DFT results

When interstitial Fe in 4H-SiC in P63mc (4H polytype, charge +2, atom: Fe with 6 Si at 2.11 to 2.62 Å and 6 C at 2.13 to 2.18 Å, part of the defect) is calculated with PBEsol ΔSCF on r²SCAN geometries (remark: such values missed their lab check, which had only other elements; less sure, as charge may have moved towards the hole), the Fe 2p core-level shift with respect to the iron interstitial in the -2 charge state is 4.27 eV.